Simulation summary

At the DFT-PBEsol level, MgSe (magnesium selenide) (P42/mnm, No. 136) shows a CBM effective mass of 0.20 m_0.
At the revTPSS level, Cu2C2N2SeS (Pc, No. 7) (2 + 2 superlattice) shows a CBM effective mass of 0.48 m_0.
According to DFT (r2SCAN), ZnMgC2N4 (R-3m, No. 166) (2 + 2 superlattice) has a CBM effective mass of 1.15 m_0.
According to MVS, ordered Sr0.5Ca0.5O (R-3m, No. 166) (1 + 1 superlattice) has a CBM effective mass of 0.53 m_0.
According to TASK, GeSeS (P-4m2, No. 115) (2 + 2 superlattice) has a CBM effective mass of 0.26 m_0.
According to DFT (r2SCAN), KCsCAs2 (C2/m, No. 12) (2 + 2 superlattice) (remark: doubtful) has a CBM effective mass of 1.36 m_0.
According to DFT-PBEsol, Mg2Cd2Hg2S4TeSe (Cm) (2 + 2 superlattice) has a CBM effective mass of 0.10 m_0.
According to r2SCAN+D4, ordered AlSb0.5As0.5 (Cmmm, No. 65) (1 + 1 superlattice) (remark: doubtful) has a CBM effective mass of 0.22 m_0.